Calculated properties

compound  symmetry  system  functional  remark  result
amorphous Ga-Zn oxide (Ga:Zn = 5:1)  -  Ga atom (bonded to 4 O; 3.22 Å from the defect) at an O vacancy (charge 0; the missing O was bonded to 3 Ga; nearest metals Ga at 1.3 Å, Ga at 1.4 Å, Ga at 3.0 Å, Ga at 3.2 Å and Ga at 3.5 Å)  HSE06 on r2SCAN geometries  such values missed their lab check; a learned potential made the glass; includes a lasting rearrangement of the glass  nuclear quadrupole coupling constant C_Q of ⁷¹Ga 13.5 MHz
4H-silicon carbide  -  As_Si-Cl_C complex, in its lowest form at each charge  DD-r2SCAN  not checked against measurements  defect relaxation volume in charge state +2 at E_F = E_VBM 14.8 Å^3; charge-state +2 relaxation volume, Fermi level pinned to the conduction band edge 15.7 Å^3; strain derivative of the defect formation energy, dE_f/dε, for biaxial tension in the (001) plane, q = +2, E_F at the VBM -473 meV/%; minimum ∂E_form/∂ε over orientations, uniaxial tension along [100] with lateral relaxation, charge state +2, Fermi level at E_v -199 meV/%; formation energy change per unit tensile strain under [100] uniaxial stress, highest value over orientations, q = +2, E_F at the valence band maximum -168 meV/%
hydroxylated monoclinic HfO2(001) surface (7.6 bridging OH/nm²)  -  O atom (bonded to H and C; donating an H bond to O) of intact adsorbed HCOOH, coverage 0.95 per nm²  PBEsol ΔSCF on r2SCAN+rVV10 geometries  its lab check passed, but had no case like this; at best metastable, as a reacted form is lower  O 1s core-level binding energy (CLBE, from the surface's pre-adsorption vacuum level, aligned to one measured peak) 539.07 eV; O 1s chemical shift referenced to the substrate's own O 1s line 3.66 eV
bixbyite In2O3  Ia-3  N on O's site next to Zn on In's site, charge -1, spin 1/2, on the In site with 6 O at a mean 2.19 Å, about C1 symmetry, nucleus: In with 1 N at 2.16 Å and 5 O at 2.18 to 2.24 Å, 2.16 Å from the atom with the most spin  HSE06  -  Voronoi spin population of the atom -0.004 electrons; local s-channel spin population (PAW-sphere projection) -0.007 electrons; integrated p spin density inside the atomic PAW sphere -0.005 electrons; N_d↑ − N_d↓ in the atom's PAW sphere 0.002 electrons
slab model of the tetragonal Hf0.5Zr0.5O2 (101) surface (P42/nmc, free-standing, 6 cation layers)  -  indexed on a 3.6 × 3.6 × 5.2 Å cell, Hf and Zr in alternate planes, with 2 H2O taken up on each face, doped with 2 Gd for Hf and 1 O vacancy per 45 Å² cell, dopants in the outermost cation layer at the face with the higher vacuum level before doping  r2SCAN+rVV10  not checked against measurements; sensitive to the arrangement of H; the k-mesh can miss a band edge; 4f levels left out  ionisation potential at the surface with the higher vacuum level before doping 5.55 eV; vacuum level minus VBM at the face whose vacuum level was lower before doping 6.90 eV; E_A at the face with the higher vacuum level prior to doping 0.94 eV; electron affinity at the face with the lower pre-doping vacuum level 2.29 eV; computed band-gap energy (counting any surface states) 4.61 eV
(101)-oriented alpha-cristobalite SiO2 with 4.9 Q3 Si-OH surface sites per nm²  -  band of the O-H stretch of OH bonded to Si (one mode per cell) at the reacting site after the step Si-O-H* + HfCl4 → Si-O-HfCl3* + HCl (earlier: SiCl4 binds at O-H and loses Cl as HCl, then H2O replaces the grafted group's Cl with OH, releasing HCl (three times)), 1.6 nm² cell  rev-vdW-DF2  not checked against measurements; the product may have lower forms  absolute IR intensity A per cell (E-field perpendicular to the surface) 37 km/mol
amorphous In-Ga-Zn oxide (In:Ga:Zn = 10:1:1)  -  O atom (bonded to 2 In and 1 Zn; 3.07 Å from the defect) at interstitial H (charge -1; as H on metal; nearest metals In at 1.9 Å, In at 2.2 Å, Ga at 2.9 Å, Zn at 2.9 Å and In at 3.1 Å)  r2SCAN  such values missed their lab check; a learned potential made the glass; usually not the lowest form at this charge  C_Q(¹⁷O) 4.31 MHz; quadrupolar asymmetry parameter η_Q 0.44
SiCl4 on the Si-terminated tetragonal WSi2(112) surface at an initial Br coverage of 6.4 atoms/nm²  -  1.24 nm² cell  r2SCAN+rVV10//rev-vdW-DF2  the same calculation in rev-vdW-DF2 missed its lab check on clean surfaces; the surface itself rearranges; the layer rearranges into a lower form than its reference; the layer has a lower arrangement that the search missed  adsorption energy (negative values indicate binding) -0.30 eV; ΔΔE_ads vs. clean surface (positive = weaker binding) 0.13 eV
CuAu-I ordered InGaAs2  -  Sn_In-V_As complex, In and Ga in alternate (001) planes (the real alloy is mostly random), charge 0  r2SCAN  such values missed their lab check, which had only other elements; one k-point can split like atoms by about 0.3 eV  In 3d initial-state CLS (binding-energy scale, perfect-crystal reference) of one atom at a distance of 5.2 Å from the defect centre -0.17 eV; Ga 2p initial-state CLS (binding-energy scale, perfect-crystal reference) of one atom at a distance of 5.9 Å from the defect centre -0.17 eV
hexagonal lanthanum oxide  -  Sb_La, net spin 0 μB at charge +2 and 1 μB at charge +1, in a metastable form at charge +2  HISS  one charge is never the lowest (negative U); from an extrapolated curve; such barriers missed their lab check, and real ones can be far lower  electron capture barrier E_b (classical, CCD, initial charge state q = +2) 0.32 eV
freestanding anatase (I41/amd) TiO2 (110) slab with 12 cation layers  -  with 3 H2O taken up on each face per 25 Å² cell  r2SCAN+rVV10  not checked against measurements; some molecules are loosely bound and turn easily; sensitive to the arrangement of H  effective coordination number in cation layer 7, counted from the surface with the higher vacuum level 6.0; effective coordination number in cation layer 8, counted from the surface with the higher vacuum level 6.0; effective coordination number in cation layer 9, counted from the surface with the higher vacuum level 6.0; effective coordination number in cation layer 10, counted from the surface with the higher vacuum level 6.0; effective coordination number in cation layer 11, counted from the surface with the higher vacuum level 5.9; effective coordination number in cation layer 12, counted from the surface with the higher vacuum level 5.4
aqueous equilibrium [Cu(C2H4NO2)2(H2O)2] + C2H4NO2⁻ ⇌ [Cu(C2H4NO2)3]⁻ + 2 H2O  -  ligand, in any protonation state: glycinate  r2SCAN-D4/SMD//B3LYP-D4 with 12 explicit outer waters  the same calculation in ωB97M-V/SMD missed its lab check; the method's mean absolute error on like measurements is 2.9 log units  log10 K_assoc at T = 25 °C 0.7